Calculated properties

optB88-vdW run on tetragonal magnesium sulphide (No. 136), at 4 GPa finished: calculated band gap = 3.5 eV
GAM run on rhombohedral Hg7 S5 Se2 (No. 160) finished: calculated band gap = 0.0 eV
GGA-PBEsol run on L12 MnPt3, -0.8% (110) biaxial strain finished: electronic DOS in a window of about ±0.2 eV centered on the Fermi energy = 0.821 states/eV per atom, average band velocity magnitude at E_F = 4.023 10⁵ m/s, spin polarisation of the electronic states near the Fermi level = 31.31 %, maximum atom-resolved spin moment = 3.747 μB, E_strain = 2.431 meV atom⁻¹, ⟨σ_∥⟩ (tension positive) = -3.398 GPa [lab value: unstrained MnPt3 (Cu3Au type, Pm-3m): ordered moment = 3.64 μB (for Mn, ordered state)]
SCAN+rVV10 run on In2GaAlP4 (Pm), -3% uniaxial strain along [010], other dimensions held finished: E_strain = 10.54 meV atom⁻¹, axial stress under uniaxial loading (tensile positive) = -4.937 GPa
r²SCAN run on monoclinic scandium arsenate (No. 14) finished: formation energy per atom = -2.4 eV atom⁻¹
DFT-LDA run on Ca2MgCdO4 (Cmmm) (remark: doubtful: it includes the strain energy of another functional's geometry) finished: excess enthalpy over a mechanical mixture of Cmmm Mg3CdO4 and Cmmm Ca3CdO4 = 41.98 meV atom⁻¹
r2SCAN+D3(BJ)-ATM run on orthorhombic F6 N1 O2 V1 (No. 65) (remark: without LO-TO splitting) finished: ω_max(Γ) = 2452 cm-1
DFT-LDA run on rhombohedral Ag1 Ir1 S2 (No. 166) finished: calculated direct gap E_g,dir = 0.983 eV
LAK run on Mg2PdH4 (I4/mmm) finished: electronic DOS in a window of about ±0.2 eV centered on the Fermi energy = 0.100 states/eV per atom
PET-MAD-S 1.6 (machine-learned potential) run on tetragonal Cd1 Y2 Zn3 Zr2 (No. 107) finished: transverse acoustic velocity v_T in polycrystalline form = 1.858 km/s, Debye temperature from elastic wave velocities = 224.7 K
DFT-LDA run on rhombohedral As2 In2 S1 Te5 (No. 160) finished: volume = 27 Å^3/atom
GGA-PBEsol run on tetragonal Ag2 Sn1 Te4 Zn1 (No. 82) finished: formation energy per atom = -0.2 eV atom⁻¹
r²SCAN run on rhombohedral Ag2 Cl6 Ge1 Sr1 (No. 146) finished: ρ = 3.681 g/cc, ⟨d_NN⟩ = 2.644 Å, a = 7.014 Å, length of lattice vector c = 18.70 Å, ⟨d_NN⟩ (Sr site, 6-fold coordination) = 2.907 Å
GGA-PBEsol run on monoclinic scandium disilicide (No. 11), in the unit cell of TiSi2 finished: electronic DOS in a window of about ±0.2 eV centered on the Fermi energy = 0.349 states/eV per atom
LDA+U run on ErHBr2 (P63/mmc) finished: volume = 20 Å^3/atom
PET-OMat-S (machine-learned potential) run on rhombohedral Ga4 Hg1 P4 Te1 (No. 160) finished: lowest zone-centre optic mode frequency (negative when imaginary) = 12.31 cm-1